Computed values

AgTaSeS2 (Cmcm, orthorhombic) by DFT (LDA) (remark: doubtful: it includes the strain energy of another functional's geometry) => ΔE_mix vs. Cmcm AgTaS3 and Cmcm AgTaSe3 32.93 meV/atom